Simulation summary

BaTaSe$_3$ (P6$_3$/mmc, #194), r²SCAN geometry by DFT (PBEsol) (remark: without dispersion, so weakly bound layers or chains may lie too far apart) -> product of bulk resistivity and electron mean free path for current along a, with constant mean free path 58.0 ×10⁻¹⁶ Ω m², c-axis ρ₀λ figure of merit in the constant-mean-free-path approximation 28.0 ×10⁻¹⁶ Ω m², ρλ product (constant mean free path, from the direction-averaged conductivity) 42.7 ×10⁻¹⁶ Ω m²
LaRu$_2$As$_2$ (I4/mmm, #139), r²SCAN geometry by HSE06 hybrid DFT -> product of bulk resistivity and electron mean free path for current along a, with constant mean free path 22.0 ×10⁻¹⁶ Ω m², c-axis ρ₀λ figure of merit in the constant-mean-free-path approximation 9.72 ×10⁻¹⁶ Ω m², ρλ product (constant mean free path, from the direction-averaged conductivity) 15.5 ×10⁻¹⁶ Ω m²
OsGe$_2$ (C2/m, #12), r2SCAN-relaxed structure, b < c < a by r2SCAN meta-GGA (remark: its Fermi surface is small, so slight doping could change this greatly; it has a gap, or nearly one, in some functional, so may be no metal) -> ρλ product (constant mean free path, from the direction-averaged conductivity) 179 ×10⁻¹⁶ Ω m²
YRuSi (Pnma, #62), relaxed using the r2SCAN functional, b the shortest axis and c the longest by r2SCAN + SOC -> product of bulk resistivity and electron mean free path for current along a, with constant mean free path 31.3 ×10⁻¹⁶ Ω m², b-axis ρ₀λ figure of merit in the constant-mean-free-path approximation 11.8 ×10⁻¹⁶ Ω m², c-axis ρ₀λ figure of merit in the constant-mean-free-path approximation 17.3 ×10⁻¹⁶ Ω m², ρλ product (constant mean free path, from the direction-averaged conductivity) 17.2 ×10⁻¹⁶ Ω m²
ε-Ti2N (P42/mnm) by LAK (remark: not checked against measurements) -> product of bulk resistivity and electron mean free path for current along a, with constant mean free path 20.5 ×10⁻¹⁶ Ω m², c-axis ρ₀λ figure of merit in the constant-mean-free-path approximation 7.34 ×10⁻¹⁶ Ω m², directionally averaged resistivity–mean free path product, constant-λ approximation 12.8 ×10⁻¹⁶ Ω m²
CaCdPb (P$\bar{6}$2m, #189), r²SCAN geometry by r2SCAN meta-GGA -> product of bulk resistivity and electron mean free path for current along a, with constant mean free path 54.5 ×10⁻¹⁶ Ω m², c-axis ρ₀λ figure of merit in the constant-mean-free-path approximation 68.8 ×10⁻¹⁶ Ω m², ρλ product (constant mean free path, from the direction-averaged conductivity) 58.5 ×10⁻¹⁶ Ω m²
monoclinic CoGe, r2SCAN-relaxed structure, b < c < a by DFT (PBEsol) -> ρλ product (constant mean free path, from the direction-averaged conductivity) 11.9 ×10⁻¹⁶ Ω m²
ScPdZn (Cmcm, #63), r2SCAN-relaxed structure, a < c < b by r2SCAN + SOC -> product of bulk resistivity and electron mean free path for current along a, with constant mean free path 10.5 ×10⁻¹⁶ Ω m², b-axis ρ₀λ figure of merit in the constant-mean-free-path approximation 13.6 ×10⁻¹⁶ Ω m², c-axis ρ₀λ figure of merit in the constant-mean-free-path approximation 14.3 ×10⁻¹⁶ Ω m², ρλ product (constant mean free path, from the direction-averaged conductivity) 12.6 ×10⁻¹⁶ Ω m²
Mg3In (R-3m), r2SCAN structure by HSE06 hybrid DFT -> product of bulk resistivity and electron mean free path for current along a, with constant mean free path 13.0 ×10⁻¹⁶ Ω m², c-axis ρ₀λ figure of merit in the constant-mean-free-path approximation 12.4 ×10⁻¹⁶ Ω m², ρλ product (constant mean free path, from the direction-averaged conductivity) 12.8 ×10⁻¹⁶ Ω m²
SrPdSi (P2$_1$3, #198), r²SCAN geometry by DFT (PBEsol) -> resistivity–mean free path product, constant-λ approximation 41.3 ×10⁻¹⁶ Ω m²
CsCl-type RuGa, r²SCAN geometry by HSE06 hybrid DFT -> resistivity–mean free path product, constant-λ approximation 6.19 ×10⁻¹⁶ Ω m²
YAgSb$_2$ (P4/nmm, #129), r²SCAN geometry by r2SCAN + SOC -> product of bulk resistivity and electron mean free path for current along a, with constant mean free path 20.5 ×10⁻¹⁶ Ω m², c-axis ρ₀λ figure of merit in the constant-mean-free-path approximation 108 ×10⁻¹⁶ Ω m², ρλ product (constant mean free path, from the direction-averaged conductivity) 28.1 ×10⁻¹⁶ Ω m²
beta-MoGe$_2$, r²SCAN geometry by HSE06 hybrid DFT -> product of bulk resistivity and electron mean free path for current along a, with constant mean free path 85.6 ×10⁻¹⁶ Ω m², c-axis ρ₀λ figure of merit in the constant-mean-free-path approximation 79.9 ×10⁻¹⁶ Ω m², ρλ product (constant mean free path, from the direction-averaged conductivity) 83.6 ×10⁻¹⁶ Ω m²
SrAg$_2$Si$_2$ (I4/mmm, #139), r²SCAN geometry by LAK -> product of bulk resistivity and electron mean free path for current along a, with constant mean free path 17.5 ×10⁻¹⁶ Ω m², c-axis ρ₀λ figure of merit in the constant-mean-free-path approximation 12.6 ×10⁻¹⁶ Ω m², ρλ product (constant mean free path, from the direction-averaged conductivity) 15.5 ×10⁻¹⁶ Ω m²
YIr$_2$Si$_2$ (I4/mmm, #139) by DFT (PBEsol) (remark: not checked against measurements) -> product of bulk resistivity and electron mean free path for current along a, with constant mean free path 20.0 ×10⁻¹⁶ Ω m², c-axis ρ₀λ figure of merit in the constant-mean-free-path approximation 11.5 ×10⁻¹⁶ Ω m², directionally averaged resistivity–mean free path product, constant-λ approximation 16.0 ×10⁻¹⁶ Ω m²
L12 Al$_3$Zr (Pm$\bar{3}$m, #221), r²SCAN geometry by r2SCAN meta-GGA -> resistivity–mean free path product, constant-λ approximation 9.72 ×10⁻¹⁶ Ω m²
Li$_2$AuSn$_2$ (I4$_1$/amd, #141), r²SCAN geometry by LAK -> product of bulk resistivity and electron mean free path for current along a, with constant mean free path 16.9 ×10⁻¹⁶ Ω m², c-axis ρ₀λ figure of merit in the constant-mean-free-path approximation 25.0 ×10⁻¹⁶ Ω m², ρλ product (constant mean free path, from the direction-averaged conductivity) 19.0 ×10⁻¹⁶ Ω m²
CaGaSn (P63/mmc), r2SCAN structure by LAK -> product of bulk resistivity and electron mean free path for current along a, with constant mean free path 104 ×10⁻¹⁶ Ω m², c-axis ρ₀λ figure of merit in the constant-mean-free-path approximation 92.5 ×10⁻¹⁶ Ω m², ρλ product (constant mean free path, from the direction-averaged conductivity) 100 ×10⁻¹⁶ Ω m²
HfOs$_2$ Laves phase, r²SCAN geometry by DFT (PBEsol) -> product of bulk resistivity and electron mean free path for current along a, with constant mean free path 20.8 ×10⁻¹⁶ Ω m², c-axis ρ₀λ figure of merit in the constant-mean-free-path approximation 11.3 ×10⁻¹⁶ Ω m², ρλ product (constant mean free path, from the direction-averaged conductivity) 16.3 ×10⁻¹⁶ Ω m²
RbGa$_7$ (R$\bar{3}$m, #166), r²SCAN geometry by r2SCAN + SOC -> product of bulk resistivity and electron mean free path for current along a, with constant mean free path 35.5 ×10⁻¹⁶ Ω m², c-axis ρ₀λ figure of merit in the constant-mean-free-path approximation 237 ×10⁻¹⁶ Ω m², ρλ product (constant mean free path, from the direction-averaged conductivity) 49.5 ×10⁻¹⁶ Ω m²
ZrCu$_2$Cd (Fm$\bar{3}$m, #225), r²SCAN geometry by DFT (PBEsol) -> resistivity–mean free path product, constant-λ approximation 15.9 ×10⁻¹⁶ Ω m²
CaIn (I4/mmm), r2SCAN structure by LAK -> product of bulk resistivity and electron mean free path for current along a, with constant mean free path 38.2 ×10⁻¹⁶ Ω m², c-axis ρ₀λ figure of merit in the constant-mean-free-path approximation 10.9 ×10⁻¹⁶ Ω m², ρλ product (constant mean free path, from the direction-averaged conductivity) 20.9 ×10⁻¹⁶ Ω m²
monoclinic TaS$_3$ (P2$_1$/m, #11), relaxed using the r2SCAN functional, b the shortest axis and c the longest by r2SCAN meta-GGA (remark: without dispersion, so weakly bound layers or chains may lie too far apart) -> ρλ product (constant mean free path, from the direction-averaged conductivity) 66.8 ×10⁻¹⁶ Ω m²
AuCu3-type MgPd$_3$ by r2SCAN + SOC (remark: not checked against measurements) -> resistivity–mean free path product, constant-λ approximation 8.45 ×10⁻¹⁶ Ω m²
fluorite-type PtGa2 (Fm-3m), r2SCAN structure by HSE06 hybrid DFT -> resistivity–mean free path product, constant-λ approximation 8.09 ×10⁻¹⁶ Ω m²
NbGa3 (I4/mmm), r2SCAN structure by HSE06 hybrid DFT -> product of bulk resistivity and electron mean free path for current along a, with constant mean free path 66.9 ×10⁻¹⁶ Ω m², c-axis ρ₀λ figure of merit in the constant-mean-free-path approximation 58.4 ×10⁻¹⁶ Ω m², ρλ product (constant mean free path, from the direction-averaged conductivity) 63.8 ×10⁻¹⁶ Ω m²
Pd$_3$Bi$_2$S$_2$ (C2/m, #12), DFT structure at the r2SCAN level, a axis longest and c shortest by LAK -> ρλ product (constant mean free path, from the direction-averaged conductivity) 24.6 ×10⁻¹⁶ Ω m²
Lu4B3C4 (P-1), r2SCAN structure, axes a < b < c by DFT (PBEsol) -> ρλ product (constant mean free path, from the direction-averaged conductivity) 23.7 ×10⁻¹⁶ Ω m²
Pd$_{13}$Tl$_9$ (P$\bar{3}$m1, #164), r²SCAN geometry by DFT (PBEsol) -> product of bulk resistivity and electron mean free path for current along a, with constant mean free path 23.9 ×10⁻¹⁶ Ω m², c-axis ρ₀λ figure of merit in the constant-mean-free-path approximation 24.4 ×10⁻¹⁶ Ω m², ρλ product (constant mean free path, from the direction-averaged conductivity) 24.1 ×10⁻¹⁶ Ω m²
LuRu$_3$B$_2$ (P6/mmm, #191) by RPBE (remark: not checked against measurements; the phonons aren't converged; the lattice has imaginary phonons at 295 K in one or more functionals) -> product of bulk resistivity and electron mean free path for current along a, with constant mean free path 13.9 ×10⁻¹⁶ Ω m², c-axis ρ₀λ figure of merit in the constant-mean-free-path approximation 8.57 ×10⁻¹⁶ Ω m², directionally averaged resistivity–mean free path product, constant-λ approximation 11.5 ×10⁻¹⁶ Ω m²
B33 ZrAl by RPBE (remark: not checked against measurements) -> product of bulk resistivity and electron mean free path for current along a, with constant mean free path 7.37 ×10⁻¹⁶ Ω m², b-axis ρ₀λ figure of merit in the constant-mean-free-path approximation 22.5 ×10⁻¹⁶ Ω m², c-axis ρ₀λ figure of merit in the constant-mean-free-path approximation 20.9 ×10⁻¹⁶ Ω m², directionally averaged resistivity–mean free path product, constant-λ approximation 13.2 ×10⁻¹⁶ Ω m²
SrAu2Ge2 (I4/mmm), r2SCAN structure by LAK -> product of bulk resistivity and electron mean free path for current along a, with constant mean free path 16.9 ×10⁻¹⁶ Ω m², c-axis ρ₀λ figure of merit in the constant-mean-free-path approximation 11.0 ×10⁻¹⁶ Ω m², ρλ product (constant mean free path, from the direction-averaged conductivity) 14.3 ×10⁻¹⁶ Ω m²